When polar orthorhombic (Pca21) HfO$_2$ with Fe on 6.25% of the cation sites and compensating vacancies on 1.56% of the O sites (0 GPa, one Hf$_{30}$Fe$_2$O$_{63}$ quasirandom supercell, lowest of the unconstrained ferroelectric switching paths found, 32 formula units) is calculated with r²SCAN (remark: not checked against measurements), the transition-state energy for polarization switching, relative to the initial polar state is 50.8 meV per formula unit.

When wurtzite GaN with La on 16.7% of the cation sites ((0001) film at +3% biaxial strain, one quasi-random Ga40La8N48 cell, lowest unconstrained path found for polarization reversal in 48 formula units) is calculated with r²SCAN (remark: not checked against measurements), the transition-state energy for polarization switching, relative to the initial polar state is 54.6 meV per formula unit.

We ran HSE06 on r²SCAN+rVV10 geometries on wurtzite GaN with Sc on 41.7% of the cation sites, with the dopants filling adjacent basal planes in turn (stress-free, Ga28Sc20N48 cell, lowest unconstrained path found for polarization reversal in 48 formula units) (remark: not checked against measurements) and found that its transition-state energy for polarization switching, relative to the initial polar state is 64.8 meV per formula unit.

When polar orthorhombic (Pca21) ZrO$_2$ with Sc on 6.25% of the cation sites and compensating vacancies on 1.56% of the O sites (biaxially strained (0%) (001) film, single Zr$_{30}$Sc$_2$O$_{63}$ SQS, coherent polarization reversal, O-crossing path through Pbcm (cation planes traversed)) is calculated with HSE06 on r²SCAN+rVV10 geometries (remark: not checked against measurements), the transition-state energy for polarization switching, relative to the initial polar state is 165.2 meV per formula unit.

When polar orthorhombic (Pca21) Hf$_{0.5}$Zr$_{0.5}$O$_2$ with Ga on 6.25% of the cation sites and compensating vacancies on 1.56% of the O sites (film orientation (001), biaxial strain 0%, one Hf$_{15}$Zr$_{15}$Ga$_2$O$_{63}$ SQS, switching path: uniform, via tetragonal) is calculated with r²SCAN (remark: not checked against measurements), the transition-state energy for polarization switching, relative to the initial polar state is 44.1 meV per formula unit, the reaction energy of polarization switching, E$_{final}$ − E$_{initial}$, without dopant rearrangement is 33.7 meV per formula unit and the half the switched polarization along c is 42.7 μC/cm2.

When Ti-substituted Pca2₁ Hf$_{0.5}$Zr$_{0.5}$O$_2$, 6.25% of cation sites (film orientation (111), biaxial strain +2%, one Hf$_{15}$Zr$_{15}$Ti$_2$O$_{64}$ SQS, switching path: uniform, via tetragonal) is calculated with HSE06 on r²SCAN+rVV10 geometries (remark: not checked against measurements), the transition-state energy for polarization switching, relative to the initial polar state is 45.7 meV per formula unit.

When wurtzite GaN with Mg on 16.7% of the cation sites and Nb on 8.33% of the cation sites (stress-free, one quasi-random Ga36Mg8Nb4N48 cell, uniform polarization reversal through the layered hexagonal structure) is calculated with r²SCAN (remark: not checked against measurements), the transition-state energy for polarization switching, relative to the initial polar state is 326.2 meV per formula unit, the reaction energy of polarization switching, E$_{final}$ − E$_{initial}$, without dopant rearrangement is 4.8 meV per formula unit and the half the switched polarization along c is 128.5 μC/cm2.

When wurtzite GaN alloyed with B at 8.33% of the cation sites (Ga$_{44}$B$_4$N$_{48}$ SQS (one configuration), (0001) film strained biaxially by 0%, homogeneous +P to -P or reverse switching through the layered hexagonal structure) is calculated with r²SCAN+rVV10 (remark: not checked against measurements), the transition-state energy for polarization switching, relative to the initial polar state is 485.1 meV per formula unit and the reaction energy of polarization switching, E$_{final}$ − E$_{initial}$, without dopant rearrangement is -0.1 meV per formula unit.